DFT results

At the PET-OMAD-S (machine-learned potential) level, Ga₄MgV₂ (I4/mmm) shows an average volume per atom of 15 Å³/atom.
At the r²SCAN level, CaIrMnSi2 (I-4m2) shows an average volume per atom of 17 Å³/atom.
According to MACE-MPA-0 (machine-learned potential), CuMnSb (P4/nmm) has an average volume per atom of 18 Å³/atom.
At the HSE12 level, As₃NY₄ (Pm3̄m) shows an average volume per atom of 22 Å³/atom.